DFT results

[DFT (PBEsol)] Fe4Pt2Au3 [Imm2]: volume = 14.3 Å³ per atom
[PET-OMAD-S (machine-learned potential)] Zr3TiAs4 [P3m1] (remark: without LO-TO splitting): highest zone-center phonon frequency = 286 cm⁻¹
[HSE06 hybrid DFT] K2Sb2SSe3 [P1], at 4 GPa: calculated band gap = 1.51 eV
[DFT (PBEsol)] Au3Li7 [C2/m]: lowest optical phonon at the zone centre (negative if imaginary) = 33.24 cm⁻¹
[HISS] Mn6CN2 [P-31m], at 10 GPa: calculated band gap = 0.00 eV
[r2SCAN meta-GGA] Rb2PtC6N6 [P-31m]: hole mass (harmonic mean over directions) = 4.753 m_e, shear modulus (Hill average) = 3.96 GPa, Young's modulus (Hill average) = 10.92 GPa, elastic constant C11 = 19.07 GPa, elastic constant C12 = 13.73 GPa
[r2SCAN meta-GGA] C15 HfNi2 [Fd-3m]: density of states within about 0.2 eV of the Fermi level = 0.559 states/eV per atom
[vdW-DF3-opt2] ZrRhAl5 [P4/mmm], -1.6% biaxial strain in the (100) plane: volume = 16.6 Å³ per atom